1. gas-phase dissociative electron attachment e⁻ + TaEtCl → TaCl⁻ + C2H5: ωB97M-V//ωB97X-D3(BJ) (remark: not checked against measurements; a ground state's spin is unsure) thermochemical threshold E_th(0 K) 2.05 eV
2. amorphous mixed oxide of indium, gallium and zinc in the atomic proportions 1:4:1, O atom (bonded to 1 In, 2 Ga and 1 Zn; 2.63 Å from the defect) at an O vacancy (charge 0; the missing O was bonded to 1 In and 2 Ga; nearest metals Ga at 1.6 Å, Ga at 1.7 Å, In at 2.0 Å, Ga at 3.0 Å and Ga at 3.3 Å): r2SCAN (remark: not checked against measurements; a learned potential made the glass; with the core hole its sign may differ) O 1s binding energy shift without final-state effects, relative to the O average in the defect-free film 0.50 eV, initial-state ΔBE(O 1s) vs. the same atom without the defect 0.16 eV